Calculated properties

compound	symmetry	case	method	remark	result
monoclinic hafnium oxide	P21/c	substitutional N impurity at the O site (NO), 3-fold Hf-coordinated O site, mean distance 2.08 Å, total magnetic moment 1 μB for q = 0 and 0 μB for q = -1, metastable configuration for q = -1	DD-r²SCAN	one charge is never the lowest (negative U); such values missed their lab check	relaxation energy (charge 0, from the geometry of charge -1) 1.22 eV; Huang Rhys factor (charge 0, from the geometry of charge -1) 34; effective phonon energy (charge 0, along the 0/-1 configuration coordinate) 31 meV; relaxation energy (charge -1, from the geometry of charge 0) 1.22 eV; Huang Rhys factor (charge -1, from the geometry of charge 0) 33; effective phonon energy (charge -1, along the 0/-1 configuration coordinate) 32 meV
diamond cubic Si	Fd-3m	Ge on Si's site next to a vacancy of Si, net spin 1 μB at charge +1 and 0 μB at charge 0	HSE	the spin is unsure; a lower electronic state was found; from an extrapolated curve; such values missed their lab check	relaxation energy (charge +1, from the geometry of charge 0) 0.30 eV; Huang Rhys factor (charge +1, from the geometry of charge 0) 25
beta-Si3N4	P63/m	Si on N's site, on the N site with 3 Si neighbours at a mean 1.73 Å, net spin 1 μB at charge +2 and 0 μB at charge +1	HSE	such values missed their lab check	relaxation energy (charge +2, from the geometry of charge +1) 0.72 eV; Huang Rhys factor (charge +2, from the geometry of charge +1) 11; effective phonon energy (charge +2, along the +2/+1 configuration coordinate) 56 meV; relaxation energy (charge +1, from the geometry of charge +2) 0.87 eV; Huang Rhys factor (charge +1, from the geometry of charge +2) 12; effective phonon energy (charge +1, along the +2/+1 configuration coordinate) 67 meV
4H-silicon carbide	-	W interstitial (W_i), net magnetization 0 μB (q = +2), 1 μB (q = +1)	HSE	such values missed their lab check	relaxation energy (charge +2, from the geometry of charge +1) 0.43 eV; Huang Rhys factor (charge +2, from the geometry of charge +1) 16; effective phonon energy (charge +2, along the +2/+1 configuration coordinate) 23 meV; relaxation energy (charge +1, from the geometry of charge +2) 0.46 eV; Huang Rhys factor (charge +1, from the geometry of charge +2) 13; effective phonon energy (charge +1, along the +2/+1 configuration coordinate) 29 meV
quartz (silica)	P3221	substitutional P impurity at the Si site (PSi), total spin moment of 1 μB in the 0 charge state and 0 μB in the -1 charge state, with a metastable structure in the 0 charge state	HISS	one charge is never the lowest (negative U); such values missed their lab check	relaxation energy (charge 0, from the geometry of charge -1) 3.79 eV; relaxation energy (charge -1, from the geometry of charge 0) 2.62 eV
α-Al2O3	R-3c	Os on Al's site, net spin 1 μB at charge -2 and 0 μB at charge -3	HSE	one charge is never the lowest (negative U); from an extrapolated curve; such values missed their lab check	relaxation energy (charge -3, from the geometry of charge -2) 2.81 eV
InGaZnO4	P2/m	interstitial F, with its cations ordered, net spin 1 μB at charge 0 and 0 μB at charge -1	HISS	from an extrapolated curve; such values missed their lab check	relaxation energy (charge 0, from the geometry of charge -1) 1.53 eV
monoclinic ZrO2	P21/c	Te on O's site, on the O site with 3 Zr neighbours at a mean 2.09 Å, net spin 1 μB at charge +3 and 0 μB at charge +2, in a metastable form at charge +3	HSE	it has rearranged away from the named sites; one charge is never the lowest (negative U); such values missed their lab check	relaxation energy (charge +3, from the geometry of charge +2) 0.89 eV; Huang Rhys factor (charge +3, from the geometry of charge +2) 22; effective phonon energy (charge +3, along the +3/+2 configuration coordinate) 32 meV; relaxation energy (charge +2, from the geometry of charge +3) 0.98 eV; Huang Rhys factor (charge +2, from the geometry of charge +3) 24; effective phonon energy (charge +2, along the +3/+2 configuration coordinate) 33 meV